Calculated properties

- β-Si₃N₄, Hf_Si-C_Si pair, net spin 1 μB at charge +1 and 0 μB at charge 0, in a metastable form at charge +1: HISS (remark: this method missed its lab check) (+1/0) thermodynamic transition level above the valence band edge 0.66 eV, (+1/0) thermodynamic transition level below the conduction band edge 5.96 eV
- dried amorphous SiO2, with strained, exposed Si and 1.4 free OH per nm², Mg atom (bonded to 6 C, and to O of the surface) of intact adsorbed MgCp2, coverage 0.69 per nm²: HSE06 ΔSCF on r²SCAN+rVV10 geometries (remark: its lab check passed, but had no case like this; one small patch, and a learned potential made the glass; the surface is metastable, as it has a lower form; partly dissociated, with a bond stretched by over 18%; its calibration, in a metal, may not carry over; at best metastable, as a reacted form is lower) Mg 2p3/2 core ionization energy (relative to the vacuum level of the surface with no adsorbate, calibrated using one experimental peak) 57.37 eV
- the reaction Al(CH3)3* → Al(CH3)2* + CH3* on Al-terminated θ-CuAl2(001) precovered with 6.8 I per nm², 1.46 nm² cell: harmonic transition-state theory on RPBE//rev-vdW-DF2 (remark: the surface itself rearranges; the layer rearranges into a higher form than its reference, and a lower one may exist; only an estimate, as no saddle converged) 300 °C reverse rate constant per site at unit coverages, log10(k/s⁻¹) 6.0
- hydroxyl-covered monoclinic ZrO₂(001) with 7.5 bridged OH groups per nm², band of the bend of OH bonded to two Zr (the 3rd highest in wavenumber of 4 such; 3 modes per cell) at the reacting site before the step O-H* + SiMe3(NMe2) → O-SiMe3* + HNMe2, 1.1 nm² cell: rev-vdW-DF2 (remark: such values missed their lab check in r2SCAN+rVV10; less sure, as it couples to atoms that were held) intensity-weighted band center in the harmonic approximation 562 cm^-1
- interstitial O near the interface of Al2O3 on cation-terminated In0.5Ga0.5As(001), 0.7 Å into the In0.5Ga0.5As from interface 2, the lower cation-terminated (001) face of In0.5Ga0.5As against Al2O3, bonded to 1 Al + 1 Ga + 1 In at charge 0, bonded to 1 Al + 1 Ga at charge -2: HISS (remark: one site in one model; a metastable level in HSE06; the defect moves or rebonds away from this site; not converged with the cell's size; the same calculation in HSE06 missed its lab check) E_t − E_v (-1/-2), In₀.₅Ga₀.₅As 0.27 eV
- ZnInGaO₄ (R3m), Ge_Zn defect, ordered model, charge +2, no free-carrier scattering, 1e20 defects/cm³: r²SCAN + T-matrix and Boltzmann transport (remark: this method missed its lab check on dopants that give free carriers; the real, disordered material conducts heat much less well) average phonon-defect relaxation rate 1/τ at 1.5 THz, mass mismatch only 0.0076 ns⁻¹
- decomposition of SiH₃CH₂CHCH₂* into SiH₂CH₂CHCH₂* and H* over Ni/Si-terminated NiSi(010) (lattice constants ordered b < a < c): rev-vdW-DF2 length of the breaking Si-H bond in the transition state 2.32 Å, abs(ν_imag) at the TS, rigid slab 430 cm^-1, net atomic Bader charges summed over the adsorbate in the transition state -1.18 e, zero-point energy correction to the forward activation energy -0.05 eV
- amorphous indium gallium zinc oxide with an atomic ratio of In:Ga:Zn = 1:3:2, O atom (bonded to 1 In and 2 Ga; 3.60 Å from the defect) at an O vacancy with one H 2.2 Å away (charge -1; as H on metal; the missing O was bonded to 3 Ga; the metals nearest to the vacant site are Ga at 1.6 Å, Ga at 1.6 Å, Ga at 2.5 Å, Ga at 3.2 Å and Ga at 3.3 Å): r2SCAN (remark: such values missed their lab check; a learned potential made the glass; metals trap two of the electrons, and in HSE06 such forms are almost never as stable as charge +1) oxygen-17 quadrupolar coupling C_Q 5.06 MHz, quadrupole asymmetry parameter η 0.43
- non-crystalline GeSe₂, reaction Se-Se + H2S → Se-SH + H-Se of one molecule with one Se-Se bond, at one 2.36 Å bond picked as typical, with the attacked Se bonded to 1 Se and 1 Ge, and the leaving Se to 1 Ge and 1 Se at an angle of 98° to the bond, before the molecule comes: r²SCAN+rVV10 (remark: a learned potential made the glass) attacked-Se Bader charge -0.23 e, net Bader charge on the departing Se -0.23 e
- SiGe (space group F-43m) doped with V to 1.5×10²¹ cm⁻³ (6.25% substitution of Ge), ordered alloy, periodic array of neutral dopants, at the undoped r2SCAN lattice, no spin-orbit coupling: r2SCAN (remark: not checked against measurements) ΔE_V on doping (host-core aligned) -0.165 eV, unfolded weight at the valence band edge E_v 75 %, V contribution to the valence band maximum 20 %, VBM spin splitting (minority − majority) 0.238 eV
- interstitial C near the interface of SiO2 on the polar faces of 4H-SiC (model 3), 0.6 Å into the amorphous SiO2 from interface 2, the C face, (000-1), of 4H-SiC against SiO2, bonded to 1 C + 1 O at charge +2, bonded to 1 C + 1 H + 2 Si at charge -2: HSE06 (remark: one site in one model; shallow levels aren't counted; includes a wider rearrangement of the stack; the defect moves or rebonds away from this site) stable charge state q at E_F = E_V (4H-SiC) 2 e, q at E_F = E_CBM (4H-SiC) -1 e
- missing oxygen atom in amorphous In-Sn oxide with an In-to-Sn atomic ratio of 9:1: HSE06 (remark: a learned potential made the glass; not checked against measurements) site-to-site standard deviation of the minimum single-hop vacancy migration barrier, q = +2 0.26 eV
- Zr at the W Σ3 (112) symmetric tilt GB with [1-10] tilt axis (bcc), one solute atom per 0.74 nm²: RPBE (remark: only its sign in r2SCAN was checked against measurements) Rice-Wang strengthening energy per solute atom (positive = strengthening, negative = embrittling), solute in its most stable site on either fracture surface -1.29 eV
- Cl-covered In₀.₅Ga₀.₅As(110) at a coverage of 4.1 Cl atoms/nm², starting from the clean surface, 1.46 nm² cell: r²SCAN+rVV10 (remark: a rebuilt layer, which a real surface needn't reach; the alloy is an ordered stand-in) mean Bader charge before modification of surface As bonded to 1 Cl of the added atoms -0.65 e, mean Bader charge of surface As bonded to 1 added Cl, after modification 0.09 e, initial mean bond distance to back-bonded Ga neighbours, intact bonds, for surface As that takes up 1 added Cl 2.452 Å, mean As–Ga back-bond length after modification, intact back bonds of surface As bonded to 1 added Cl 2.515 Å
- V₂N (P-31m), K impurity, rich limits set by the pure elements or spontaneous vacancies, ignoring other compounds: PBEsol on r²SCAN geometries (remark: the same calculation in r2SCAN missed its lab check) equilibrium E_a for V-vacancy-assisted diffusion from the ground-state site, V-rich 4.84 eV, activation energy for V-vacancy-mediated diffusion at equilibrium under N-rich conditions, referenced to the most stable site 3.15 eV
- Ta at the Σ9 (114)[1-10] symmetric tilt grain boundary in fcc Cu, one solute atom per 1.08 nm²: RPBE (remark: only its sign in r2SCAN was checked against measurements) Rice-Wang strengthening energy per solute atom (positive = strengthening, negative = embrittling), solute left at its as-cleaved site 0.62 eV
- F-containing a-HfO₂ with 5.0 HF/nm² adsorbed (rearranged structure), 1.20 nm² cell: r²SCAN+rVV10 (remark: a rebuilt layer, which a real surface needn't reach; one patch of a glass that a learned potential made) VBM of the upper half of the slab vs. vacuum -7.43 eV
- N vacancy decorated with 2 F atoms in the interfacial region of SiO₂ on the polar faces of GaN, 1.3 Å into the GaN from interface 1, the Ga face, (0001), of GaN against SiO2: r2SCAN (remark: one site in one model; the defect moves or rebonds away from this site; not checked against measurements) E_B (positive = exothermic binding) from 2 atomic F, same charge +1 on both sides of the reaction 9.43 eV
- amorphous Ga-Zn oxide (Ga:Zn = 1:1), Zn atom (neighbours O at 1.95, 1.98, 1.98 and 2.13 Å; nearest metal Zn at 2.66 Å; 4.02 Å from the defect) at an O vacancy holding one H (charge 0; as H on metal; the missing O was bonded to 1 Ga and 3 Zn; nearest metals Zn at 1.9 Å, Zn at 2.1 Å, Ga at 2.1 Å, Zn at 3.0 Å and Ga at 3.3 Å): HSE06 on r²SCAN geometries (remark: not checked against measurements; a learned potential made the glass; the structure isn't a minimum in HSE06; it may ionize in a larger cell; the isotropic part lacks core polarization; this form is never the stable one in HSE06) ⁶⁷Zn Fermi contact coupling constant 92.7 MHz, principal ⁶⁷Zn HFCC (smallest in magnitude) 88.9 MHz, ⁶⁷Zn HFC tensor principal value of intermediate magnitude 90.5 MHz, zinc-67 principal hyperfine parameter A of largest magnitude 98.8 MHz
- the gas-phase protolysis Nb(CH3O)5 + HCl → Nb(CH3O)4Cl + CH3OH: ωB97X-D3(BJ) ΔS_rxn at 298 K and 1 bar 11.3 J/(mol K), zero-point energy correction to the reaction enthalpy 12.2 kJ mol⁻¹
- sapphire (Al₂O₃), Zn_Al-Mg_Al pair, charge 0, spin 1, about C1 symmetry, nucleus: O with 3 Al at 1.85 to 1.98 Å and 1 Zn at 1.93 Å, 2.89 Å from the atom with the most spin: HSE06 p-projected spin magnetization within the atom's PAW sphere 0.146 electrons
- zinc-blende InP (F-43m), He migration by the interstitial mechanism, path: the lowest for long-range travel, charge 0: PBEsol (remark: a rival form or path lies close; the same calculation in r2SCAN missed its lab check) activation volume for migration (positive when the barrier increases with pressure) 2.4 Å³, rate of change of the diffusion barrier with equibiaxial tensile strain in the (001) plane -9 meV/%, min. dE_m/dε over orientations (uniaxial stress ∥ [110], tensile ε > 0) -18 meV/%, highest change in migration barrier per unit tensile strain over all orientations, uniaxial stress along [110] 9 meV/%
- acid hydrolysis of the Ta–N bond by aqueous H₃O⁺ in the TaO(OH)₂-NHTaO(OH)₂ cluster model of an oxidized tantalum nitride surface, 3 further explicit waters, etchant at 1 mol/L, hydrolysis: ωB97M-V/SMD//B3LYP-D4 (remark: this method missed its lab check; includes the metal's uptake of water; the metal may hold too few waters; forms with a further bridge, which can be much lower, were left out) reactant-complex free energy at 25 °C, referenced to the free reactants -132.2 kJ mol⁻¹, ΔG_TS relative to the free reactants for Ta–N bond scission at 25 °C -83.4 kJ mol⁻¹, Gibbs free energy change from the separated reactants to the product complex at 25 °C -175.0 kJ mol⁻¹
- amorphous Ga-Zn oxide (Ga:Zn = 2:1), Zn atom (bonded to 4 O; 3.83 Å from the defect) at interstitial H (charge -1; as H on metal; nearest metals Zn at 1.7 Å, Ga at 1.7 Å, Ga at 2.8 Å, Ga at 3.0 Å and Ga at 3.4 Å): r2SCAN (remark: not checked against measurements; a learned potential made the glass; usually not the lowest form at this charge; without the cell's charged background, about 0.2 eV higher per unit of positive charge; with the core hole its sign may differ) initial-state Zn 1s core-level binding energy shift relative to the Zn average in the defect-free film 0.14 eV, Zn 1s binding energy shift without final-state effects, relative to the same atom in the absence of the defect 0.06 eV